## reaction [Ti(H3SiO4)(OH)3(H2O)2] + H4SiO4 ⇌ [TiO(H3SiO4)2(H2O)3] + H2O in aqueous solution, ligand, in any protonation state: silicate
ωB97M-V/C-PCM//B3LYP-D4 with no outer waters results
remark: not checked against measurements, and ωB97M-V/SMD's mean absolute error on binding constants is 8.1 log units
decadic logarithm of Keq at 25 °C: -0.7

## fourth intermediate in the aqueous cleavage of the Si-N bond of Si(OSiH3)(NH2)2-NHSiH3 (a cluster model of silicon oxynitride) by HF, 3 further explicit waters, etchant at 1 mol/L, associative path; at this point: adduct
ωB97M-V/SMD//B3LYP-D4 results
Si-N Wiberg bond order (bond to the leaving group): 0.41
partial charge on the central Si from IAO population analysis: 1.78 e
intrinsic atomic orbital (IAO) charge of the departing nitrogen: -0.91 e
Wiberg bond order (WBO) of the new silicon–fluorine bond: 0.47